{"compound": "FePd2Co3Ni3", "space_group": "P31m", "method": "GGA-PBE", "near-Fermi-level density of states (DOS, window half-width ≈ 0.4 eV) [states/eV per atom]": 1.060, "spin polarization near the Fermi level [%]": -63.62, "maximum local spin moment [Bohr magnetons]": 2.793}
{"compound": "orthorhombic Sn₂Si₂CGe₃", "space_group": "Pmm2, No. 25", "method": "MS2", "near-Fermi-level density of states (DOS, window half-width ≈ 0.4 eV) [states/eV per atom]": 0.094}
{"compound": "cubic V₆GaSi", "space_group": "Pm3̄, No. 200", "method": "GGA-PBEsol", "remark": "doubtful", "near-Fermi-level density of states (DOS, window half-width ≈ 0.4 eV) [states/eV per atom]": 1.288}
{"compound": "α-AuSe", "system": "selenium-site sulfur (site 1 of 2), substituted fraction x = 1/12", "method": "r²SCAN", "near-Fermi-level density of states (DOS, window half-width ≈ 0.4 eV) [states/eV per atom]": 0.122}